Calculated properties

Calculations on Rb4K2Au4BrCl (space group Imm2) with r2SCAN yield a direction-averaged hole mass mh (harmonic mean) of 0.312 m₀, a maximum phonon frequency at Γ (simulation cell) of 128.1 cm⁻¹ and a ΔE_mix vs. I4/mmm Rb6Au4BrCl and I4/mmm K6Au4BrCl of 3.959 meV/atom.
With PBEsol, we obtain for calcium metatantalate (space group C2/m) (remark: doubtful) a direction-averaged hole mass mh (harmonic mean) of 1.351 m₀.
Calculations on Cd5In2S8 (space group I-4m2) with PBEsol yield a direction-averaged hole mass mh (harmonic mean) of 0.435 m₀, a Voigt–Reuss–Hill shear modulus of 16.99 GPa, an aggregate Young's modulus Y (VRH) of 45.27 GPa, an elastic constant C11 of 69.84 GPa, an elastic constant C12 of 24.35 GPa and an elastic constant C13 of 39.63 GPa.
Calculations on ScSbO4 (space group Cmmm) with PBEsol yield a direction-averaged hole mass mh (harmonic mean) of 1.635 m₀, a Voigt–Reuss–Hill shear modulus of 92.61 GPa, an aggregate Young's modulus Y (VRH) of 238.4 GPa, a polycrystalline Poisson's ratio ν (Hill average) of 0.287 and a longitudinal sound velocity vl (polycrystalline) of 7.601 km s⁻¹.
Calculations on Na4AgF4Br (space group Cm) with PBEsol (remark: doubtful) yield a direction-averaged hole mass mh (harmonic mean) of 2.173 m₀.
Calculations on In2SSe2 (space group Imm2) with LDA (remark: doubtful) yield a direction-averaged hole mass mh (harmonic mean) of 0.269 m₀.
With r²SCAN+D3(BJ), we obtain for In4AlSbP4 (space group Imm2) a direction-averaged hole mass mh (harmonic mean) of 0.198 m₀ and a ΔE_mix vs. Imm2 In4AlSb5 and Imm2 In4AlP5 of 27.91 meV/atom.
Calculations on Ca2AlTaO6 (space group Fm-3m) with revTPSS yield a direction-averaged hole mass mh (harmonic mean) of 1.113 m₀.
With r2SCAN, we obtain for PbZn3S2Se2 (space group Pm) a direction-averaged hole mass mh (harmonic mean) of 0.713 m₀.
Calculations on PbZn3Se3Te (space group P3m1) with BEEF-vdW yield a direction-averaged hole mass mh (harmonic mean) of 0.389 m₀, an elastic constant C11 of 67.77 GPa, an elastic constant C12 of 27.50 GPa, an elastic constant C13 of 19.82 GPa and an elastic constant C33 of 68.65 GPa.
With EV93, we obtain for Ba7CaO8 (space group P-6m2) a direction-averaged hole mass mh (harmonic mean) of 1.000 m₀.
With LDA, we obtain for Mg2ZrS4 (space group C2/m) a direction-averaged hole mass mh (harmonic mean) of 0.501 m₀.
Calculations on PTaO4 (space group Amm2) with r²SCAN+D3(BJ)-ATM (remark: doubtful) yield a direction-averaged hole mass mh (harmonic mean) of 1.710 m₀.
Calculations on SrAl2P2 (space group P63/mmc) with r2SCAN yield a direction-averaged hole mass mh (harmonic mean) of 0.222 m₀.
Calculations on LuZrTaO6 (space group P42nm) with r2SCAN yield a direction-averaged hole mass mh (harmonic mean) of 2.792 m₀.
With MVS, we obtain for LuLi2GaS4 (space group I-4) a direction-averaged hole mass mh (harmonic mean) of 2.981 m₀.
With LDA, we obtain for Mg2CdZnS4 (space group R3m) a direction-averaged hole mass mh (harmonic mean) of 0.921 m₀.
Calculations on Al3P2As (space group P63mc) with LDA yield a direction-averaged hole mass mh (harmonic mean) of 0.351 m₀.
With PBEsol, we obtain for BaSr2Sb2 (space group P-3m1) a direction-averaged hole mass mh (harmonic mean) of 0.246 m₀, a Voigt–Reuss–Hill shear modulus of 14.77 GPa, an aggregate Young's modulus Y (VRH) of 37.92 GPa, an elastic constant C11 of 58.33 GPa and an elastic constant C12 of 23.46 GPa.
Calculations on RbAg3Se2 (space group P-3m1) with r2SCAN yield a direction-averaged hole mass mh (harmonic mean) of 0.575 m₀.
With TASK, we obtain for NaTl2GaF6 (space group P-3m1) (remark: doubtful) a direction-averaged hole mass mh (harmonic mean) of 2.198 m₀.
With TASK, we obtain for Ca2ZrTiN4 (space group P4mm) a direction-averaged hole mass mh (harmonic mean) of 0.618 m₀.
With LDA, we obtain for CrCdGaF6 (space group P312) (remark: doubtful: it relaxed to a cell whose proportions differ from the given one's by over 8%) a direction-averaged hole mass mh (harmonic mean) of 1.777 m₀ and a maximum spin magnetic moment on a single atom of 2.949 Bohr magnetons.
With PBEsol, we obtain for Cu2CdSiS4 (space group I-42m) a direction-averaged hole mass mh (harmonic mean) of 0.497 m₀, a Voigt–Reuss–Hill shear modulus of 30.78 GPa, an aggregate Young's modulus Y (VRH) of 82.42 GPa, an elastic constant C11 of 114.6 GPa and an elastic constant C12 of 76.99 GPa.